First-principles data

* BiDyTl₂S₄ (P2/m): r2SCAN+rVV10 hole mass (at 3° from the normal to the ab plane) 0.29 m_e, hole mass (at 3° from a) 0.61 m_e, hole mass (along b) 0.67 m_e
* NaPuS2 (R-3m): r²SCAN hole mass (in the ab plane) 0.47 m_e, hole mass (along c) 6.7 m_e